Crystal; Symmetry; System; Functional; Remark; Result
trigonal AlAsBiGa; P3m1, #156; -; r²SCAN; without LO-TO splitting; highest phonon wavenumber at q = 0 (without LO–TO splitting) 310 1/cm
monoclinic Co4Ni2Pt3; C2/m, #12; -; EAM (force field); -; "polycrystalline shear wave velocity 2.019 km/s; Debye temperature from elastic constants 293.4 K"
rhombohedral CuTeY2; R3m, #160; -; r²SCAN; -; intrinsic resistivity at 300 K 102.1 μΩ cm
monoclinic ordered Mg0.5Cd0.5Se; P2_1/m, #11; -; PET-MAD-S 1.6 (machine-learned potential); -; volume 24.7 Å³ per atom
rhombohedral LuNaS2; R-3m, #166; biaxially strained by +3% in the (0001) plane; rev-vdW-DF2; -; "ΔE vs. the undeformed cell 13.66 meV per atom; ⟨σ_∥⟩ (tension positive) 3.573 GPa"
monoclinic CsI4K2Na; P2/m, #10; -; LDA; -; volume 40.9 Å³ per atom
MgZnSi2As4; I-4; -; PBEsol; -; formation energy from the elements -0.22 eV/atom
rhombohedral Al2As5BGa2; R3m, #160; biaxially strained by +0.5% in the (10-10) plane; MGGAC; -; calculated energy gap 0.94 eV
hexagonal AgAlCu2; P-6m2, #187; -; optB88-vdW; doubtful: it includes the strain energy of another functional's geometry; formation energy from the elements 0.00 eV/atom
triclinic Ca2GeO10PbZr2; P1, #1; -; PBEsol; -; bulk modulus B_0 111 GPa
SrGe2S3; P-3m1; -; LDA; doubtful; "ε_∞ (isotropic average) 13.24; directionally averaged long-wavelength refractive index 3.638"
orthorhombic PtSi2; Pnnm, #58; -; MACE-MPA-0 (machine-learned potential); -; volume 16.4 Å³ per atom
η-AuSn4; Ccce, #68; uniaxial [100] strain of +3%; r²SCAN; -; softest optical mode frequency at q = 0 (negative if unstable) 27.34 1/cm
monoclinic GaIn3P2Sb2; C2, #5; -; PET-OMat-S (machine-learned potential); -; bulk modulus B_0 48 GPa
orthorhombic Cl5Cs2ISn2; Amm2, #38; -; mBEEF; -; formation energy from the elements -1.55 eV/atom
monoclinic MgNiPt2; C2/m, #12; -; SOGGA; -; "DOS within ~0.4 eV of E_F 0.861 states/eV per atom; spin polarization near E_F -16.02 %; largest local spin magnetic moment μ_spin 0.441 Bohr magnetons"
monoclinic PS2Se2Tl; C2, #5; -; AFQMC; -; cohesive energy per atom 3.027 eV/atom
tetragonal CuMoNb; P4/nmm, #129; -; r²SCAN; -; volume 15.2 Å³ per atom
InAlPAs; P3m1; +1.5% shear strain between [1-100] and [0001]; r²SCAN; -; calculated minimum direct band gap 1.387 eV
orthorhombic As3In5O3; Pmm2, #25; -; SevenNet-l3i5 (machine-learned potential); -; "isotropic shear modulus μ (Hill approximation) 12.82 GPa; Young's modulus (Voigt–Reuss–Hill average) 34.19 GPa; highest zone-center phonon frequency of the computed cell 692.8 1/cm; ν (Hill average) 0.334; longitudinal wave speed c_L in a polycrystal 3.265 km/s; polycrystalline shear wave velocity 1.632 km/s"
Heusler AlCu2Ti; -; biaxially strained by +1.6% in the (001) plane; LDA; without LO-TO splitting; highest phonon wavenumber at q = 0 (without LO–TO splitting) 309 1/cm
orthorhombic Hf2PtSi2; Immm, #71; -; r2SCAN+rVV10; -; DOS within ~0.2 eV of E_F 0.450 states/eV per atom
D03 Mg3Y; Fm-3m, #225; -; r²SCAN; without LO-TO splitting; highest phonon wavenumber at q = 0 (without LO–TO splitting) 251 1/cm
monoclinic O3PtTe; P2_1/m, #11; -; r2SCAN+rVV10; -; CBM effective mass 0.79 m_e
tetragonal AgScTi; P4/nmm, #129; -; r²SCAN; -; formation energy from the elements -0.07 eV/atom
orthorhombic AlInMn; Imma, #74; -; HSE03; not the ground state; bulk modulus B_0 50 GPa
zinc-blende MgTe; -; -; PET-OMat-S (machine-learned potential); -; "κ_l,avg (300 K) 14.30 W m⁻¹ K⁻¹; average lattice thermal conductivity of the isotopically pure crystal at 300 K 14.81 W m⁻¹ K⁻¹"
orthorhombic Al2Au2MgNiZr3; Amm2, #38; -; HSE06; -; formation energy from the elements -0.60 eV/atom
tetragonal Mo2Nb3Rh; P4/mmm, #123; -; r²SCAN; -; volume 16.5 Å³ per atom
monoclinic Hg3Se3TeZn; Cm, #8; -; PBEsol; -; softest optical mode frequency at q = 0 (negative if unstable) 21.66 1/cm
tetragonal Al3Rh2; I4/mmm, #139; -; TM; -; DOS within ~0.2 eV of E_F 0.568 states/eV per atom
tetragonal BeCd2S2Te; I-4m2, #119; -; SevenNet-l3i5 (machine-learned potential); -; volume 24.7 Å³ per atom